Simulation summary

NiSi2 (Fm-3m, #225), cobalt interstitial (Co_i) by r²SCAN (remark: not checked against measurements; the real crystal may never be dilute in its defects) → formation energy above that of the most favorable Co site, at the Ni-rich extreme where the formation energy of a native defect falls to zero 2.54 eV, formation energy above that of the most favorable Co site, at the Si-rich extreme where the formation energy of a native defect falls to zero 4.04 eV, relative formation energy of Co (most stable site = 0) at chemical potentials midway between the two limits 3.29 eV
AlMo3 (Pm-3n, #223), cobalt on the aluminum site (CoAl) by RPBE (remark: not checked against measurements) → formation energy above that of the most favorable Co site, at the Mo-rich extreme where the formation energy of a native defect falls to zero 0.00 eV, formation energy above that of the most favorable Co site, at the Al-rich extreme where the formation energy of a native defect falls to zero 1.22 eV, relative formation energy of Co (most stable site = 0) at chemical potentials midway between the two limits 0.00 eV
TiSi2 (Cmcm), Co on Ti's site by r²SCAN (remark: not checked against measurements) → formation energy above that of the most favorable Co site, at the Ti-rich extreme where the formation energy of a native defect falls to zero 2.79 eV, formation energy above that of the most favorable Co site, at the Si-rich extreme where the formation energy of a native defect falls to zero 0.00 eV, relative formation energy of Co (most stable site = 0) at chemical potentials midway between the two limits 0.97 eV
AlNi (Pm-3m, #221), cobalt on the aluminum site (CoAl) by RPBE (remark: not checked against measurements) → formation energy above that of the most favorable Co site, at the Ni-rich extreme where the formation energy of a native defect falls to zero 0.31 eV, formation energy above that of the most favorable Co site, at the Al-rich extreme where the formation energy of a native defect falls to zero 2.12 eV, relative formation energy of Co (most stable site = 0) at chemical potentials midway between the two limits 1.21 eV
IrAl (Pm-3m), Co on Ir's site by GGA-PBEsol (remark: not checked against measurements) → formation energy above that of the most favorable Co site, at the Ir-rich extreme where the formation energy of a native defect falls to zero 0.00 eV, formation energy above that of the most favorable Co site, at the Al-rich extreme where the formation energy of a native defect falls to zero 0.00 eV, relative formation energy of Co (most stable site = 0) at chemical potentials midway between the two limits 0.00 eV
CuAl (C2/m), Co on Al's site, the 2d Al site, cell with β = 125° by r²SCAN (remark: not checked against measurements; it's magnetic in only some functionals) → formation energy above that of the most favorable Co site, at the Cu-rich extreme where the formation energy of a native defect falls to zero 0.99 eV, formation energy above that of the most favorable Co site, at the Al-rich extreme where the formation energy of a native defect falls to zero 1.89 eV, relative formation energy of Co (most stable site = 0) at chemical potentials midway between the two limits 1.44 eV
Al3Ti (I4/mmm), Co on Al's site, the 2b Al site, D022 structure by GGA-PBEsol (remark: not checked against measurements) → formation energy above that of the most favorable Co site, at the Al-rich extreme where the formation energy of a native defect falls to zero 2.24 eV, formation energy above that of the most favorable Co site, at the Ti-rich extreme where the formation energy of a native defect falls to zero 0.49 eV, relative formation energy of Co (most stable site = 0) at chemical potentials midway between the two limits 0.99 eV
ScAl3 (Pm-3m, #221), cobalt on the aluminum site (CoAl) by r²SCAN (remark: not checked against measurements; it's magnetic in only some functionals) → formation energy above that of the most favorable Co site, at the Al-rich extreme where the formation energy of a native defect falls to zero 0.38 eV, formation energy above that of the most favorable Co site, at the Sc-rich extreme where the formation energy of a native defect falls to zero 0.00 eV, relative formation energy of Co (most stable site = 0) at chemical potentials midway between the two limits 0.00 eV